crystal; symmetry; system; functional; remark; result
reaction Al(CH3)* → Al* + CH3* on Al-terminated Al3Ti(110) precovered with 10.7 C per nm²; -; surface cell area 1.4 nm²; optB88-vdW//rev-vdW-DF2; "this method puts whole depositions too far uphill; the surface itself rearranges; the layer rearranges into a lower form than its reference; the layer has a lower arrangement that the search missed; may include a further rebuilding of the surface"; reaction energy relative to isolated adsorbed species, without coadsorbate interactions 0.13 eV
W atom dissolved interstitially in amorphous LaAlO3; -; in charge state 0, mean value across supercells; HSE06 on r2SCAN geometries; "not checked against measurements; a learned potential made the glass"; migration barrier over 10 Å from the lowest-energy site 2.94 eV
HfO2; Pca21; Y on Hf's site next to interstitial H, in its lowest form at each charge; HSE06 hybrid DFT; "the supercell may bias an open shell's anisotropy; not checked against measurements"; "formation energy change ΔE_form at the VBM for defect charge +1 and a -1.5% hydrostatic change in cell volume 181 meV; formation energy change ΔE_form at the VBM for defect charge +1 and a +1.5% hydrostatic change in cell volume -182 meV; change in defect formation energy at -2% biaxial strain in the (001) plane for charge state +1, with the Fermi level at the VBM 316 meV; change in defect formation energy at +2% biaxial strain in the (001) plane for charge state +1, with the Fermi level at the VBM -279 meV; change in defect formation energy at -1% strain under uniaxial stress along [100], charge state +1, Fermi level at the VBM 23 meV; change in defect formation energy at +1% strain under uniaxial stress along [100], charge state +1, Fermi level at the VBM -25 meV"
amorphous In-Ga-Zn oxide (In:Ga:Zn = 2:3:1); -; "In atom (bonded to 6 O; 3.28 Å from the defect) at an O vacancy (charge 0; the missing O was bonded to 1 In, 1 Ga and 2 Zn; nearest metals Ga at 1.3 Å, Zn at 1.8 Å, Zn at 1.9 Å, In at 2.4 Å and In at 3.3 Å)"; LAK on r2SCAN geometries; "such values missed their lab check, which had only other elements; a learned potential made the glass"; ¹¹⁵In NQCC (C_Q) 85 MHz
non-crystalline In-Zn oxide of metal composition In:Zn = 1:2; -; "O atom (bonded to 4 Zn; 3.60 Å from the defect) at interstitial H (charge -1; as a hydroxyl; nearest metals In at 2.4 Å, Zn at 2.5 Å, Zn at 2.5 Å, In at 2.6 Å and Zn at 3.4 Å)"; r2SCAN meta-GGA; "not checked against measurements; a learned potential made the glass; it may ionize in a larger cell; metals trap two of the electrons, and in HSE06 such forms are almost never as stable as charge +1; without the cell's charged background, about 0.2 eV higher per unit of positive charge; with the core hole its sign may differ"; "initial-state O 1s core-level shift (CLS) from the mean O binding energy in the defect-free film 0.36 eV; O 1s binding energy shift without final-state effects, relative to the same atom in the absence of the defect -0.03 eV"
anosovite-type tantalum(V) nitride; -; Se incorporated on the N sublattice (Se(N)), Wyckoff position 8f, coordinated by 3 Ta at 2.01 Å on average; r2SCAN with HSE06 band edges; "a further charge may be stable; this method missed its lab check"; "most positive stable charge state 5 e; lowest stable defect charge state 0.00 e"
wurtzite ZnO alloyed with Be at 8.33% of the cation sites; -; (0001) film, equibiaxial strain +3%, one SQS realization (Zn44Be4O48), single polarization domain; r2SCAN+rVV10; this method missed its lab check; clamped-film piezoelectric coefficient d33,f along the film normal 10.40 pm/V
N2H4* dissociation to NH2NH* and H* on the Ir(211) surface with 1.6 preadsorbed EtCp ligands per nm²; -; surface cell area 1.82 nm²; harmonic transition-state theory on r2SCAN+rVV10//rev-vdW-DF2; "the same calculation in rev-vdW-DF2 missed its lab check on clean surfaces' barriers; any barrier to entering the layer is left out"; log₁₀ of the reaction probability per gas-surface collision at 300 °C, without blocking by the layer 0.0
non-crystalline Ga-Zn oxide of metal composition Ga:Zn = 2:1; -; "Zn atom (neighbours O at 1.94, 1.94, 1.99 and 2.03 Å; nearest metal Ga at 2.93 Å), non-defective cell, melt-quench realization 3"; r2SCAN meta-GGA; "not checked against measurements; a learned potential made the glass"; initial-state Zn 1s core-level shift (CLS) from the mean Zn binding energy in the defect-free film -0.24 eV
tantalum mononitride (TaN); Fm-3m; substrate-free layer, 1.09 nm thick, parallel to the (110) plane, 7-monolayer film, J ∥ [1-10], 300 K; r2SCAN meta-GGA; "not checked against measurements; magnetic here, unlike the bulk, perhaps spuriously"; "conductance per unit width in the ballistic limit (Fermi energy shifted by -0.2 eV) 8.88 G₀/nm; conductance per unit width in the ballistic limit (Fermi energy shifted by -0.1 eV) 8.78 G₀/nm; conductance per unit width in the ballistic limit (Fermi energy shifted by +0.1 eV) 8.11 G₀/nm; conductance per unit width in the ballistic limit (Fermi energy shifted by +0.2 eV) 7.60 G₀/nm"
pristine (10-10) face of GaN; -; ordered monolayer of the phosphonic acid C11H25O3P (R-PO(OH)2 → RPO3H* + H*, R = undecyl, H* on a surface anion), molecular coverage 3.04 nm⁻², 1 per periodic cell; rev-vdW-DF2; "this kind of calculation missed its lab check; such tilts were far too large; protons moved, so the layer isn't quite the equation's product"; chain tilt with respect to the substrate normal 58 deg
β-Si3N4(10-10) slab with 4.5 HBr adsorbed per nm² of its initially bare face; -; removal of one surface atom as NH3(g), 1.32 nm² surface cell; RPBE//r2SCAN+rVV10; "not checked against measurements; a rebuilt layer, which a real surface needn't reach; an upper bound"; energy of removal at the most favourable site found, using surface ligands where any are needed 5.57 eV
non-crystalline In-Ga oxide of metal composition In:Ga = 2:1; -; O atom (neighbours Ga at 1.86 Å (which has 4 O), In at 2.17 Å (5 O), In at 2.22 Å (7 O), In at 2.41 Å (7 O)), quenched structure 4, no defects, broadening of 1 eV, energy axis shifted so the ZnO peak matches experiment; r2SCAN with a full core hole; "not checked against measurements; a learned potential made the glass"; "O K-edge absorption intensity at the top of peak 1 of 2 (as a cross section) 1.19 Mb; O K-edge absorption cross section at the 2nd of 2 peaks 1.07 Mb"
a single Fe adatom at an A step (with a square microfacet) of Os(0001); -; -; transition-state theory on PBEsol with r2SCAN+rVV10's prefactor; the same calculation in r2SCAN+rVV10 missed its lab check on barriers; "step-down hop rate per path at 25 °C 100 s⁻¹; step-down hop rate per path at 100 °C 13000 s⁻¹; step-down hop rate per path at 250 °C 3.3e+06 s⁻¹; step-down hop rate per path at 400 °C 7.1e+07 s⁻¹"
tantalum diboride (TaB2); P6/mmm; W incorporated on the Ta sublattice (W(Ta)); r2SCAN meta-GGA; -; "W Bader charge 1.04 e; magnetic moment on the W atom 0 Bohr magnetons; trace of the relaxation volume tensor -0.5 Å^3; shortest W-B interatomic distance 2.34 Å"
SiC; F-43m; Mg on Si's site at the C core of the 30° Shockley partial, Burgers vector 1/6⟨112⟩, line along ⟨110⟩, glide plane (111), core structure: glide set, with its core atoms paired along the line, one defect per 12.3 Å of line; r2SCAN meta-GGA; -; "nearest-neighbor distance of Mg at the dislocation core, charge state -1 2.08 Å; Löwdin atomic charge of Mg at the dislocation core (defect charge state -1) 1.55 e; Hirshfeld magnetic moment of Mg at the dislocation core in charge state -1 0.05 Bohr magnetons; separation between the most favourable binding site and the centre of the dislocation core in charge state -1 1.7 Å; Voronoi excess volume, before segregation, of its most favourable core site at charge -1 10.6 %"
hydrolytic Si–O bond cleavage in the titanium silicate cluster SiF3-OTi(OH)3 with aqueous H3O⁺ as the acid; -; 3 additional explicit H₂O, etchant at 1 mol L⁻¹, associative reaction path; ωB97M-V/C-PCM//B3LYP-D4; "this method missed its lab check; the metal has fewer neighbors than in many solids, so may react far more easily than its film; the metal may hold too few waters; forms with a further bridge, which can be much lower, were left out"; "ΔG‡(25 °C, largest rise from reactants or any earlier minimum) 43.7 kJ mol⁻¹; log₁₀(k_TST/s⁻¹) per bond (25 °C, [etchant] = 1 M) 5.1"
ScAl2; Fd-3m; complex of the Sc vacancy and an O interstitial defect (V(Sc)–O(i)); RPBE; not checked against measurements; "ΔEf relative to the most stable O site (Al-rich limit set by E_f = 0 for a native defect) 0.59 eV; ΔEf relative to the most stable O site (Sc-rich limit set by E_f = 0 for a native defect) 2.44 eV; formation energy relative to the most stable O site, at the midpoint of the chemical potential range 1.52 eV"
reaction Mo((CH3)3CN)2(N(CH3)2)* → Mo((CH3)3CN)(N(CH3)2)* + (CH3)3CN* on Si-terminated Mo5Si3(110); -; -; harmonic transition-state theory on rev-vdW-DF2; this method missed its lab check on barriers; "log10(kf/s⁻¹) at 200 °C 11.6; log10(kf/s⁻¹) at 300 °C 11.9; log10(kf/s⁻¹) at 400 °C 12.0"
crystalline AlSb (F-43m) containing 6.25 Zn_Al impurities per hundred Al sites (1.1×10²¹ cm⁻³); -; periodically repeated neutral impurity, at the pure host's r2SCAN+rVV10 lattice constants, SOC not included; r2SCAN meta-GGA; the same calculation in HSE06 missed its lab check; calculated Δ(EC − EV) on doping for the host-like band edges -0.046 eV
fully strained Al0.25Ga0.75N epilayer on GaN(0001); -; "Ga atom (bonded to 3 N at 1.94 Å; 2.0 Å from the defect's centre; 4.2 Å into the Al0.25Ga0.75N from the interface at the Ga face (0001) of GaN) at an N vacancy (charge +1; 3.5 Å into the Al0.25Ga0.75N from the interface at the Ga face (0001) of GaN) in a stack"; HSE06 ΔSCF; "atoms' shifts narrowly missed their lab check; one small model of the interface; the alloy is an ordered stand-in"; Ga 2p core-level shift (CLS) referenced to the same atom in the defect-free cell 0.56 eV
diffusion of the substitutional Mn–V_Al complex along the [1-10]-axis Σ3 (112) symmetric tilt grain boundary of IrAl (CsCl type); -; -; RPBE; not checked against measurements; segregation energy relative to the same defect in bulk IrAl (negative = favourable) 0.44 eV
a single Pt adatom on Rh(111) under 3% of biaxial tension; -; -; transition-state theory on RPBE with PBEsol's prefactor; "not checked against measurements; the program warned about an electronic state"; "single-path hopping rate in the most favourable direction at 25 °C 6.6e+09 s⁻¹; single-path hopping rate in the most favourable direction at 100 °C 2e+10 s⁻¹; single-path hopping rate in the most favourable direction at 250 °C 7.4e+10 s⁻¹"
α-cristobalite SiO2(101) with 4.9 single silanols per nm²; -; "reaction O-Mn(C5H5)* + H2 → O-MnH* + CpH (co-reactant's ligand exchange; following O-H* + MnCp2 → O-Mn(C5H5)* + CpH; the grafted Mn is bonded to one O and one OH of the surface), 1.63 nm² cell"; transition-state theory on rev-vdW-DF2//r2SCAN+rVV10; "r2SCAN+rVV10 missed its lab check on barriers; a lower path may exist; a second program differs on some of this step's energies; the products lie above the transition state; the reference surface isn't in its lowest form; the reference surface relaxed to a lower form"; "base-10 logarithm of the per-site rate (s⁻¹, per free site) of barrier crossing from the gas at 1 Torr and 100 °C -10.1; base-10 logarithm of the per-site rate (s⁻¹, per free site) of barrier crossing from the gas at 1 Torr and 200 °C -7.2; base-10 logarithm of the per-site rate (s⁻¹, per free site) of barrier crossing from the gas at 1 Torr and 300 °C -5.3; base-10 logarithm of the per-site rate (s⁻¹, per free site) of barrier crossing from the gas at 1 Torr and 400 °C -4.0"